Calculated properties

RbK2GdTa2O8 (P-3m1, no. 164) by r2SCAN shifted to the HSE06 gap => absorption threshold for vertical transitions at α = 1 μm⁻¹ 6.07 eV, calculated optical absorption onset relative to E<sub>g</sub> 0.26 eV, absorption threshold for vertical transitions at α = 10 μm⁻¹ 6.48 eV, absorption coefficient at 589 nm from direct transitions 0.00 per μm, ideal solar cell efficiency for a 0.5 μm thick absorber with direct absorption only 0.0 %
CrV3S6 (P-1) by r²SCAN => Drude plasma energy ħΩ_p 0.87 eV, rms band velocity at the Fermi level 1.48 ×10⁵ m/s, ρλ 102 ×10⁻¹⁶ Ω m², minimum plasma frequency 0.68 eV, ħω_p (max) 1.01 eV, resistivity–mean free path product along the best axis 80.4 ×10⁻¹⁶ Ω m²
RbKNbCl<sub>6</sub> (#163) by r2SCAN+rVV10 => closest Nb–Cl contact distance 2.43 Å, closest K–Cl contact distance 3.11 Å, closest Rb–Cl contact distance 3.23 Å
KLaCdCl<sub>6</sub> (#163) by r2SCAN+rVV10 shifted to the HSE06 gap => static index of refraction (electronic only) 1.69, electronic part of the relative permittivity (ε<sub>el</sub>) 2.87, n at 589 nm 1.72, double refraction at long wavelengths 0.027, birefringence at a wavelength of 589 nm 0.030, Abbe number 39
Ni3Ge4 (C2/m) by r²SCAN => maximum ρλ over the transport axes 23.2 ×10⁻¹⁶ Ω m²
CsGdMgS<sub>3</sub> (#63) by r2SCAN+rVV10 shifted to the HSE06 gap => absorption threshold for vertical transitions at α = 1 μm⁻¹ 3.93 eV, calculated optical absorption onset relative to E<sub>g</sub> 0.10 eV, absorption threshold for vertical transitions at α = 10 μm⁻¹ 4.08 eV, absorption coefficient at 589 nm from direct transitions 0.00 per μm, ideal solar cell efficiency for a 0.5 μm thick absorber with direct absorption only 0.1 %
Cs2KYBr6 (No. 14) by r2SCAN+rVV10 => Cs 5p electron count per atom (filled states) 6.0, cesium 5p band centre (filled states only, valence band top at zero) -6.27 eV, K 3p electron count per atom (filled states) 6.0, potassium 3p band centre (filled states only, valence band top at zero) -11.48 eV, Y 4d electron count per atom (filled states) 1.7, Br 4p electron count per atom (filled states) 5.6
C5H7NO5S (P21/c) by r2SCAN+rVV10 => formation energy relative to the convex hull 156 meV atom⁻¹, crystal binding energy relative to isolated atoms 4.68 eV atom⁻¹, mass per unit volume 1.83 g/cm3
C<sub>3</sub>H<sub>8</sub>ClNO<sub>2</sub> (#14) by r2SCAN+rVV10 => Cl quadrupolar coupling constant C<sub>Q</sub> (absolute value) 4.96 MHz, highest Cl NQR frequency 2.73 MHz
Ta<sub>2</sub>V<sub>3</sub>Rh (#194) by r²SCAN (remark: metallic, and in good metals electrons carry most of the heat) => Pugh's ratio B/G 2.43, longitudinal sound velocity 5.59 km/s, transverse speed of sound 2.88 km/s, average acoustic velocity 3.23 km/s, Debye characteristic temperature 390 K, κ<sub>ph</sub>,min 1.0 W/m·K
RbAgZrSeS<sub>2</sub> (#11) by r2SCAN+rVV10 shifted to the HSE06 gap => static index of refraction (electronic only) 2.57, electronic part of the relative permittivity (ε<sub>el</sub>) 6.59, n at 589 nm 2.93, double refraction at long wavelengths 0.305, birefringence at a wavelength of 589 nm 0.500, absorption threshold for vertical transitions at α = 1 μm⁻¹ 2.05 eV
Hf3Mn2In3 (P-62m) by r²SCAN => heat of formation -0.18 eV atom⁻¹